First-principles data

When Th2Au (space group I4/mcm) is calculated with DFT (PBEsol), the phonon-limited TCR at 300 K is 0.34 % per K.

We ran DFT (PBEsol) on LiPd3H2 (space group Cmmm) and found that its phonon-limited TCR at 300 K is 0.51 % per K.

We ran DFT (PBEsol) on CaAu4Zn2 (space group I4/mmm) and found that its phonon-limited TCR at 300 K is 0.34 % per K.

We ran DFT (PBEsol) on NaGa4 (space group I4/mmm) and found that its phonon-limited TCR at 300 K is 0.35 % per K.